Computed values

formula & case & functional & remark & quadrupole coupling C_Q of ¹¹⁵In [MHz] \\
\hline
a-InGaZnO4 (cooling rate 270 K/ps) & In atom (bonded to 6 O; 2.49 Å from the defect) at interstitial H (charge +1; as a hydroxyl; nearest metals In at 2.5 Å, Zn at 2.5 Å, Zn at 2.7 Å, Zn at 2.7 Å and In at 2.7 Å) & HSE06 on r²SCAN geometries & such values missed their lab check, which had only other elements; a learned potential made the glass & -106 \\
amorphous In2O3 & In atom (bonded to 5 O at 2.08 to 2.23 Å), defect-free, quenched sample 3 & HSE06 on r²SCAN geometries & such values missed their lab check, which had only other elements; a learned potential made the glass & -156 \\